Calculated properties

compound, system, functional, remark, result
HBr adsorbed on F-bearing α-quartz SiO2(0001) (9.7 F per nm²), "adsorbed as the whole molecule, 0.70 per square nanometre", r²SCAN+rVV10, -, "shortest nonbonded H···F distance between adsorbate H and surface F 2.27 Å; largest Br-H bond length change, adsorbed minus free molecule 0.001 Å"
(-111) facet of monoclinic HfO2 hydroxylated to 2.3 terminal and 2.3 bridging OH sites per nm², "band of the bend of OH bonded to two Hf (the 2nd highest in wavenumber of 4 such; one mode per cell) at the reacting site after the step O-H* + Si(nPr)Cl3 → O-Si(nPr)Cl2* + HCl, 1.3 nm² supercell", r²SCAN+rVV10, such values missed their lab check in r2SCAN+rVV10; the product may have lower forms, harmonic frequency 994 1/cm; harmonic frequency of the deuterated isotopologue (D replacing H) 723 1/cm
"aqueous conversion of [Cd(SO4)(OH)(H2O)3]⁻ (distorted trigonal bipyramidal, singlet, ligand bound by 1 sulfuryl O) to [Cd(SO4)(OH)(H2O)2]⁻ (tetrahedral, singlet, ligand bound by 1 sulfuryl O)", "balanced by liquid water; ligand, in any protonation state: sulfate", ωB97M-V/SMD//B3LYP-D4 with no outer waters, not checked against measurements, standard ΔG at 25 °C 2.2 kJ mol⁻¹
reaction AlH(N(CH3)2)2* → Al(N(CH3)2)2* + H* on Al/Cu-terminated θ-CuAl2(101), -, rev-vdW-DF2, this method missed its lab check, activation energy from the adsorbed reactant 0.61 eV; TS energy vs. gas-phase reactant -1.73 eV
O3≡Si• dangling bond near the SiO2/Si(001) interface, "3.1 Å into the amorphous SiO2 from interface 1, total charge 0, reaction: Si-Cl + H2O → Si-OH + HCl", r²SCAN+rVV10, one path at one site in one model; the reactants have a lower arrangement; not checked against measurements, energy of the initial state with respect to a lone neutral passivated site and a free H2O molecule 0.04 eV
amorphous Ga-Zn mixed oxide with a molar Ga-to-Zn ratio of 1:5, "Zn atom (bonded to 4 O at 1.93 to 2.02 Å), melt-quench model no. 6, without defects", r²SCAN with semicore states, such values missed their lab check; a learned potential made the glass, ⁶⁷Zn C_Q 30.8 MHz
glassy GeSe, "reaction Ge-Se + H2O → Ge-OH + H-Se of one molecule with one Ge-Se bond, for a representative 2.37 Å Ge–Se bond, attacked Ge coordinated by 2 Se and 2 Ge, leaving Se by 2 Ge, Ge–Se–Ge angle 107°", r²SCAN on r²SCAN+rVV10 geometries, the same calculation in r2SCAN+rVV10 missed its lab check on reaction energies; a learned potential made the glass, reaction energy relative to the gas-phase molecule and the pristine glass (negative = exothermic) 1.16 eV
splitting of surface-bound SiH3Cl into adsorbed SiH2Cl and one hydrogen adatom on the silicon-terminated (111) face of CoSi2 precovered with 5.4 cobalt atoms per square nanometer, 1.12 nm² surface supercell, harmonic transition-state theory on optB88-vdW//rev-vdW-DF2, the same calculation in rev-vdW-DF2 missed its lab check on clean surfaces' barriers; an adsorbed state may be short-lived; it may split as it lands; DFT didn't follow the whole path, log10 of the forward rate coefficient in s⁻¹ at 200 °C 12.9; log10 of the forward rate coefficient in s⁻¹ at 300 °C 12.9; log10 of the forward rate coefficient in s⁻¹ at 400 °C 12.9